First-principles data

Task: estimate the DFT (PBEsol) result for the (11-20) surface of delafossite AgAlO₂ (R-3m, No. 166) (film 5.8 angstroms in thickness).
Answer: electron affinity 3.77 eV

Task: estimate the DFT (r2SCAN) result for a S dopant on a C site (S(C)) in TiTaCN (R3m, No. 160) (1 of 7 replaced).
Answer: lattice constant a 3.122 Å, lattice constant c 15.30 Å, mean distance from the doped site to its 6 nearest neighbours 2.421 Å and change in volume per atom 3.498 %